DFT results

Formula & System & Functional & Remark & Initial-state O 1s binding-energy shift (relative to its element's mean in the defect-free film) [eV] & Initial-state O 1s binding-energy shift (relative to the same atom without the defect) [eV] \\
\hline
InGaZnO₄ in the amorphous state & O atom (bonded to 1 In and 2 Ga; 3.63 Å from the defect) at interstitial H (charge +1; as a hydroxyl; nearest metals Ga at 2.5 Å, In at 2.6 Å, In at 2.8 Å, Zn at 2.8 Å and Ga at 2.8 Å) & DFT (r2SCAN) & not checked against measurements; a learned potential made the glass; without the cell's charged background, about 0.2 eV higher per unit of positive charge; with the core hole its sign may differ & 0.10 & 0.26 \\